First-principles data

Q: What does RPBE//r²SCAN+rVV10 give for the reaction CH3* + H* → CH4(g) (recombinative desorption) at facing atoms of two dimer rows (Ge-CH3 and Ge-H) on otherwise clean Si(001)-2×1 (2.36 nm² cell) (remark: r2SCAN+rVV10 missed its lab check on barriers; a bare dimer is flat rather than buckled in some state; a state with two lone dangling bonds may have a lower, spin-polarized form)?
A: The ΔE‡ is 2.16 eV.

Q: What does DD-r²SCAN give for the (Cl_C + F_i) complex in 4H-silicon carbide (hexagonal C site, spin moment 0 μB in charge state 0 and 1 μB in charge state -1, metastable in charge state 0) (remark: a lower electronic state was found; the carrier changes its orbital on the way; such barriers missed their lab check, and real ones can be far lower)?
A: The E_b (Marcus), electron capture, q = 0 is 0.00 eV and the activation barrier for capture of a hole at charge -1, Marcus model is 2.50 eV.

Q: What does r²SCAN on HSE06 geometries give for the (S_O + Si_Hf) complex in monoclinic hafnia in P2_1/c (charge -1, spin 1/2, on the O site with 4 Hf at a mean 2.20 Å, about C1 symmetry, nucleus: O with 3 Hf at 2.04 to 2.18 Å, 4.84 Å from the atom with the most spin) (remark: this charge is never the stable one)?
A: The ¹⁷O NQCC is 0.82 MHz and the spin density integrated over the atom's Voronoi cell is 0.025 electrons.

Task: estimate the HSE result for an O atom (bonded to 1 H at 0.97 Å and 2 Al at 1.83 to 1.90 Å; bonded to the added H; 1.7 Å into the amorphous Al2O3 from the interface) at W on In's site with added H (charge +4; at the interface) in a stack of Al2O3 (amorphous) on In2O3(001) (bixbyite) (remark: one small model of the interface; includes a wider rearrangement of the stack).
Answer: ground-state intrinsic atomic orbital (IAO) charge on the oxygen atom -0.77 e

Q: What does r²SCAN give for an O atom (bonded to 3 Ga; 3.74 Å from the defect) at an O vacancy (charge +2; the missing O was bonded to 2 Ga and 2 Zn; nearest metals Ga at 1.8 Å, Ga at 2.0 Å, Zn at 2.1 Å, Zn at 2.6 Å and Zn at 3.4 Å) in amorphous Ga-Zn oxide (Ga:Zn = 1:1) (remark: such values missed their lab check; a learned potential made the glass)?
A: The ¹⁷O quadrupole coupling C_Q (eQV_zz/h) is 4.71 MHz and the EFG asymmetry parameter η is 0.19.

Q: What does optB88-vdW on rev-vdW-DF2 geometries give for an ordered monolayer of the thiol C18H38S (R-SH → RS* + ½ H2, R = octadecyl) on bare ZrN(100) surface (areal density 3.18 nm⁻², 1-molecule supercell) (remark: not checked against measurements)?
A: The average reaction energy per adsorbate (uncoated surface and gas as reference, negative = favourable) is -4.05 eV.

Task: estimate the rev-vdW-DF2//r²SCAN+rVV10 result for the etch step Cl(g) → Cl (on its neighbour Si), with the surface's Si-Si parted (the first reaction of Cl• near the C-Si back bond of (*Si)2CCl2; once the site has reacted with 1 Cl2; C in place of the reacting Si atom) on dimer-reconstructed Si(100)-(2×1) surface with each dimer atom capped by one Cl (periodic surface cell, 1.18 nm² in area) (remark: r2SCAN+rVV10 missed its lab check on barriers; a lower path may exist; another bond may react more easily; includes the strain of a crowded layer; its electronic state is in doubt; semilocal DFT tends to lower or remove radicals' barriers; the etchant has already bound at the start; the path was followed in a higher electronic state; the saddle may be that of another motion; without the halogen atom's spin-orbit coupling).
Answer: ΔE_TS (relative to the separated reactants) -0.36 eV

Q: What does optB88-vdW//rev-vdW-DF2 give for an adlayer of OH on Al/Cu-terminated η2-CuAl(001) (axes b < c < a) (slab area 1.23 × 10⁻¹⁴ cm² per cell) (remark: not checked against measurements; the surface itself rearranges; at best metastable in rev-vdW-DF2; may be far too high, as forms that rebuild the surface were set aside)?
A: The integral formation energy per adsorbate at 13.0 nm⁻², H2O(g)/H2(g) references is -1.34 eV.

Q: What does r²SCAN+rVV10//rev-vdW-DF2 give for Ni adatom formation via Ni(CH3CH(CH2)NCHCHNCH(CH3)CH3)* → Ni* + CH3CH(CH2)NCHCHNCH(CH3)CH3* on the Al-terminated (100) face of NiAl (remark: this method puts whole depositions too far uphill)?
A: The energy of reaction with all species adsorbed separately is -0.11 eV.

Q: What does LAK on r²SCAN geometries give for Zn2SnO4 (P4122) with W on 3.12% of the Zn sites (7.7×10²⁰ cm⁻³) (periodic array of neutral dopants, site beside 6 O, at the undoped r2SCAN lattice, site symmetry 2, no spin-orbit coupling) (remark: not checked against measurements)?
A: The dopant-induced VB edge shift (host-core reference) is -0.024 eV, the unfolded weight at the valence band edge E_v is 89 %, the VBM weight on W is 0.1 %, the E_v(minority spin) − E_v(majority spin) is 0.006 eV, the dopant-induced CB edge shift (host-core reference) is 0.019 eV and the spectral weight retained by the conduction band edge is 51 %.

Q: What does GGA-PBEsol give for the band of the torsion of OH bonded to Ga (one mode per cell) at the reacting site before the step O-H* + Si2Cl6 → O-Si(SiCl3)Cl2* + HCl (SiCl3 = trichlorosilyl) on amorphous InGaZnO4 surface model (OH coverage = 6.9 nm⁻²) (computational cell 1.2 nm² in area) (remark: not checked against measurements; one small patch, and a learned potential made the glass)?
A: The IR intensity per cell from the dynamic dipole normal to the surface is 15 km/mol.

Q: What does DD-PBE0 on HSE06 geometries give for Sc on Al's site next to a vacancy of N in wurtzite AlN in P63mc (charge -1, spin 1, about Cs symmetry, nucleus: Al with 3 N at 1.91 to 1.93 Å, 2.82 Å from the atom with the most spin)?
A: The ²⁷Al C_Q is 3.81 MHz and the spin density integrated over the atom's Voronoi cell is 0.246 electrons.

Task: estimate the binary-encounter-Bethe (BEB) theory on G0W0 levels//ωB97X-D3(BJ) result for gaseous CrCl2 (name: chromium dichloride) (remark: not checked against measurements).
Answer: maximum of the total ionization cross section σ_ion(E) for electron collisions 10.4 Å² and incident electron energy at maximum ionization cross section 76 eV

Q: What does r²SCAN+rVV10//rev-vdW-DF2 give for the reaction HCOOH* → HCO* + OH* on Mo(110) precovered with 3.6 PF3 per nm² (1.12 nm² cell) (remark: the same calculation in rev-vdW-DF2 missed its lab check on clean surfaces' barriers)?
A: The forward activation barrier from the adsorbed reactant is 0.35 eV, the reverse barrier height, E_b,rev, from products at infinite separation on the surface is 1.89 eV and the TS energy shift, covered minus clean surface, gas-referenced is -0.09 eV.

Task: estimate the r²SCAN-D4//ωB97X-D3(BJ) result for the gas-phase oxidative addition Ir(CH2CHCH2)(CO)3 + CH3OH → IrH(CH2CHCH2)(CH3O)(CO)3 (remark: the same calculation in ωB97M-V missed its lab check on transition metals' reaction enthalpies).
Answer: ΔH_rxn at 298 K 55.3 kJ/mol

Task: estimate the PBEsol on HSE06 geometries result for an O vacancy (charge +2; 1.0 Å into the amorphous Al2O3 from the interface; nearest its centre are O at 2.1 Å, Al at 2.2 Å and Al at 2.2 Å) in a stack of β-phase Ga2O3(-201) with an amorphous Al2O3 overlayer (remark: atoms' shifts narrowly missed their lab check; one small model of the interface; the glass has partly ordered).
Answer: defect-induced O 1s BE shift in the initial-state approximation (one atom, 2.1 Å from the defect center) 0.67 eV, defect-induced ΔE_B(Al 2p) (initial state, one atom 2.2 Å from the defect center, lower of 2 distinct values there) 0.71 eV, defect-induced Al 2p core-level binding energy shift (initial-state approximation, single atom at 2.2 Å from the defect centre, higher-valued of 2 groups there) 0.94 eV, defect-induced O 1s BE shift in the initial-state approximation (one atom, 2.4 Å from the defect center) 1.22 eV, defect-induced O 1s BE shift in the initial-state approximation (one atom, 2.5 Å from the defect center) 1.13 eV and defect-induced O 1s BE shift in the initial-state approximation (one atom, 2.6 Å from the defect center) 0.78 eV

Task: estimate the transition-state theory on r²SCAN+rVV10 result for the reaction SiH2Cl2(g) → SiH2Cl* + Cl* (dissociative adsorption) at the two atoms of one dimer (bare Si and bare Si) on Si(001) 2×1 surface, H-terminated away from the reaction site, with one P atom immediately beneath the site (slab model with a 2.36 nm² lateral cell) (remark: this method missed its lab check on barriers; a lower path may exist).
Answer: log k (base 10, s⁻¹) referenced to the adsorbed state, T = 1000 °C 10.8

Q: What does DD-r²SCAN give for H_i in copper(I) oxide in Pn-3m (net spin moment: 1 μB for charge 0, 0 μB for charge -1, metastable defect configuration for charge 0) (remark: such values missed their lab check)?
A: The reorganization energy in charge state -1, from the optimized geometry of charge state 0 is 0.25 eV.

Task: estimate the HSE06 on r²SCAN+rVV10 geometries result for non-polar orthorhombic (Pbcn) Hf0.75Zr0.25O2 with Ge on 6.25% of the cation sites (stress-free, one quasi-random Hf23Zr7Ge2O64 cell) (remark: not checked against measurements).
Answer: total energy difference with respect to the polar Pca2_1 polymorph -18.5 meV per formula unit

Q: What does DD-RSH-CAM give for Zn_Cd in CdMg3Te4 in P-43m (atomically ordered alloy) (remark: spin-orbit coupling matters here, and is left out; a charge may not be stable)?
A: The transition level (2+/0) above E_v is 0.05 eV and the transition level (2+/0) below E_c is 3.30 eV.

Q: What does r²SCAN give for an In atom (bonded to 6 O; 3.66 Å from the defect) at an O vacancy (charge 0; the missing O was bonded to 1 In, 2 Ga and 1 Zn; nearest metals Ga at 1.8 Å, In at 1.8 Å, Zn at 2.5 Å, Ga at 2.5 Å and Ga at 3.5 Å) in a-InGaZnO (In:Ga:Zn = 3:2:1) (remark: not checked against measurements; a learned potential made the glass; with the core hole its sign may differ)?
A: The In 1s binding energy shift in the initial-state approximation, relative to the In mean in the pristine film is 0.64 eV and the defect-induced initial-state shift in the In 1s binding energy of the same atom is 0.13 eV.

Task: estimate the PBEsol on HSE06 geometries result for As on Ga's site next to Be on Ga's site in zinc-blende GaAs in F-43m (charge 0, spin 1/2, about Cs symmetry, nucleus: Ga with 4 As at 2.45 to 2.46 Å, 6.13 Å from the atom with the most spin).
Answer: spin density integrated over the atom's Voronoi cell 0.008 electrons

Task: estimate the RPBE//rev-vdW-DF2 result for the reaction Ti(cyclo[CCHCHCHCHCH])(C6H6)* → Ti(C6H6)* + cyclo[CCHCHCHCHCH]* on Si-terminated TiSi(210) (axes b < c < a) (remark: an adsorbate's ring lies on the surface, and has nearly left its metal; the saddle has no imaginary mode on a rigid slab).
Answer: forward activation barrier from the adsorbed reactant 0.31 eV

Q: What does ωB97X-D3(BJ) give for the gas-phase protolysis Rh(EtCp)(cod) + HI → Rh(cod)I + EtCpH (EtCpH: 1-ethylcyclopentadiene, cod: 1,5-cyclooctadiene)?
A: The Δ‡S at 298 K and 1 bar (singlet PES, referenced to separated reactants) is -151.6 J/(mol K) and the ZPVE term in the enthalpy barrier for the singlet channel with respect to infinitely separated reactants is 0.2 kJ/mol.

Task: estimate the rev-vdW-DF2 result for atomic I adsorbed on Ru(0001) precovered with 1.3 dmbd per nm² (1.59 nm² cell, dmbd: 2,3-dimethylbutadiene).
Answer: net Bader charge of the adsorbate -0.20 e, work function change upon adsorption, ΔΦ -0.10 eV and highest harmonic wavenumber of the adsorbate 126 cm-1

Task: estimate the PBEsol on HSE06 geometries result for Cr_B in c-boron nitride (charge -1, spin 2, about Cs symmetry, nucleus: N with 3 B at 1.50 to 1.51 Å and 1 Cr at 1.84 Å, 1.84 Å from the atom with the most spin).
Answer: isotropic part of the nitrogen-14 hyperfine tensor -2.55 MHz, axial part b of the ¹⁴N hyperfine interaction (A∥ = a_iso + 2b) -0.44 MHz, ¹⁴N nuclear quadrupole coupling constant -1.39 MHz and spin density integrated over the atom's Voronoi cell 0.036 electrons

Q: What does RPBE give for a Si dangling bond back-bonded to three O atoms near the SiO2/Si(001) interface (3.1 Å into the amorphous SiO2 from interface 1, total charge 0, reaction: Si-Cl + H2O → Si-OH + HCl) (remark: one path at one site in one model; the top is that of the reactants' approach, before the bond breaks; not checked against measurements)?
A: The energy at the top of the reaction barrier, taking the isolated uncharged passivated site plus H2O in vacuum as zero is 1.23 eV.

Q: What does ωB97M-V/SMD//B3LYP-D4 with no outer waters give for the monocation [Hf(H3SiO4)(OH)2(H2O)3]⁺ in water solution (distorted octahedral, singlet, ligand bound by 1 O, protonated at O ×3; ligand, in any protonation state: silicate)?
A: The WBI(Hf–O_ligand) is 0.75, the minimum Hf–OH Wiberg bond order is 0.91, the largest Hf–hydroxide Wiberg bond order is 0.92, the minimum Hf–water Wiberg bond order is 0.32 and the max. WBI(Hf–OH2) is 0.35.

Q: What does HSE give for Ru_Ti in rutile (titanium dioxide) (charge +2, spin 1, about C2 symmetry, nucleus: Ru with 6 O at 1.80 to 2.07 Å, part of the defect and with the most spin) (remark: transition-metal guests' couplings missed their lab check; the orbital term is left out, and may be large)?
A: The principal value of A(¹⁰¹Ru) closest to zero is 40.7 MHz, the intermediate-magnitude principal value of the ¹⁰¹Ru hyperfine tensor is 82.4 MHz, the A(¹⁰¹Ru) principal component of largest magnitude is 88.2 MHz and the core-polarization part of the isotropic ¹⁰¹Ru hyperfine coupling is 21.2 MHz.

Task: estimate the RPBE//rev-vdW-DF2 result for atomic N adsorbed on Rh(111) precovered with 3.0 CH2CHCH2 per nm² (1.01 nm² cell) (remark: the same calculation in rev-vdW-DF2 missed its lab check on clean surfaces).
Answer: E_form using NH3 gas and H2 gas as references 0.98 eV and shift in adsorption energy vs. the clean surface (positive if weaker) 0.21 eV

Task: estimate the RPBE//rev-vdW-DF2 result for the reaction Hf(N(CH3)2)3Cp(g) + SiH4(g) → HfSi(s) + 4 C2H4(g) + 3 HCN(g) + 4 H2(g) (remark: this method missed its lab check, putting depositions too far uphill).
Answer: electronic energy change of the reaction, ΔE 6.34 eV, reaction free energy at 200 °C with each gas at 1 bar -0.83 eV, reaction free energy at 300 °C with each gas at 1 bar -2.12 eV and reaction free energy at 400 °C with each gas at 1 bar -3.41 eV

Task: estimate the r²SCAN result for an O atom (bonded to 3 Ga; 3.86 Å from the defect) (the higher in coupling of 2 such) at an O vacancy (charge 0; the missing O was bonded to 3 Ga; nearest metals Ga at 1.5 Å, Ga at 1.7 Å, Ga at 2.9 Å, Ga at 3.0 Å and Zn at 3.5 Å) in amorphous gallium zinc oxide with an atomic Ga:Zn ratio of 5:1 (remark: such values missed their lab check; a learned potential made the glass).
Answer: ¹⁷O quadrupole coupling C_Q (eQV_zz/h) 5.40 MHz and EFG asymmetry parameter η 0.84